Computed values

DFT-r2SCAN predicts that B₅C₂N₅ (Pmma, No. 51) has a V/N of 9.3 Å³ per atom.
DFT-r2SCAN predicts that CsNa₂ (Fd3̄m, No. 227) has a B_0 of 4 GPa.
DFT-PBEsol predicts that the (211) surface of theta-CuAl2 (I4/mcm) has a γ_surf of 1.34 J m-2.
DFT-r2SCAN predicts that the (010) face of Ag₂₀Ge₁₀OS₂₀ (P1̄, No. 2) (remark: may be polar) has a γ_surf of 0.48 J m-2.
r2SCAN0 gives RbCa₂₃BiZr₃O₃₂ (Cm, No. 8) a formation energy of -3.12 eV/atom.
When Nb2O5 (phase not stated) is measured, the ionisation energy is 7.79 eV. DFT-r2SCAN gives the (001) face of Nb₂O₅ (Pmmn, No. 59) an IP of 9.00 eV.
DFT-r2SCAN gives the (001) face of Zr₂Ag₂Al (P4mm, No. 99) a γ_surf of 0.98 J m-2.
r2SCAN+U predicts that Rb₅CuPu₆Cl₃₆ (P3, No. 143) has a formation energy of -1.74 eV/atom.
DFT-r2SCAN gives LaCoGa (Pnma, No. 62) a shear modulus of 40 GPa and a modulus of elasticity in tension of 98 GPa.
r2SCANh gives ordered Hg₀.₂₅Cd₀.₇₅O (I4̄2m, No. 121) a V/N of 16.5 Å³ per atom.
DFT-r2SCAN gives Na3Ti14N18 (C2/m) a V/N of 9.9 Å³ per atom.
r2SCAN, against HSE06's band edges predicts that hydrogen in an interstitial position (Hᵢ) in YCu₂ScTe₄ (P3m1, No. 156) has a donor level below the CBM of 0.84 eV, an acceptor level above the VBM of 0.16 eV, an ionisation energy of the defect's deepest level with respect to the closer band edge of 0.16 eV and a formation energy of interstitial H⁺ with the Fermi level at the valence band maximum of 1.56 eV.
DFT-HSE06 predicts that RbTaNb₂O₈ (P1, No. 1) has a calculated energy band gap of 3.91 eV.
RPBE predicts that the (101̄0) face of CuIr₂O₆ (P321, No. 150) has a RPBE adsorption energy of O of 2.18 eV, an energy of adsorption of OH (GGA-RPBE) of 0.48 eV and a RPBE adsorption energy of O relative to that of OH of 1.69 eV.
DFT-r2SCAN predicts that the (112) face of Co₆AlGe (P4/mmm, No. 123) has a γ_surf of 1.96 J m-2.
r2SCAN+rVV10 predicts that ordered GeSe₁.₅S₀.₅ (I2₁2₁2₁, No. 24) has a V/N of 25.4 Å³ per atom.
DFT-HSE06 predicts that Os₂TiSn (Fm3̄m, No. 225) has a calculated energy band gap of 0.69 eV.
r2SCAN+rVV10 predicts that Mg₃In₂SnTe₈ (P4̄, No. 81) has a B_0 of 26 GPa.
DFT-HSE06 gives SrCdHf₂O₆ (Pmc2₁, No. 26) a calculated minimum direct energy gap of 4.68 eV.
r2SCAN+rVV10 predicts that the (112̄0) face of gamma-GaSe (R3m, No. 160) has a γ_surf of 0.84 J m-2.
r2SCAN+rVV10 predicts that the (011̄8) face of Ba₃SrTe₂Se₂ (R3̄m, No. 166) has an IP of 4.34 eV.
DFT-r2SCAN gives TaV₂C₂ (R3̄m, No. 166) a total magnetic moment per atom of 0.00 Bohr magnetons per atom.
DFT-r2SCAN gives the (110) face of Zr₃Si (P4₂/n, No. 86) a vacuum work function of 3.34 eV.
DFT-PBEsol predicts that the (001) face of Ac₂RuRhGe₂ (P4̄m2, No. 115) has a γ_surf of 0.45 J m-2.